We ran vdW-DF3-opt1 on the (110) surface of Cu5P2 [Ibam] (10.2 Å film) and found that its workfunction is 5.06 eV.